At the r2SCAN ΔSCF level, a N dopant on a P site adjacent to a P antisite on the In site (N(P)–P(In)) in ZB InP (charge 0, atom: P with 3 P at 2.26 Å, part of the defect) (remark: such values missed their lab check, which had only other elements; one k-point can split like atoms by about 0.3 eV) shows a core-level P 2p binding-energy shift (relative to the perfect crystal) of 1.79 eV, an initial-state part of the P 2p shift (relative to the perfect crystal) of 1.52 eV and a final-state (screening) part of the P 2p shift (relative to the perfect crystal) of 0.27 eV. At the PBEsol ΔSCF on r2SCAN geometries level, Ag on Ga's site in zinc-blende GaP (space group F-43m) (charge -2, atom: P with 3 Ga at 2.30 to 2.31 Å and 1 Ag at 2.43 Å, 2.4 Å from the defect) (remark: such values missed their lab check, which had only other elements; one k-point can split like atoms by about 0.3 eV) shows a core-level P 2p binding-energy shift (relative to the perfect crystal) of -1.05 eV.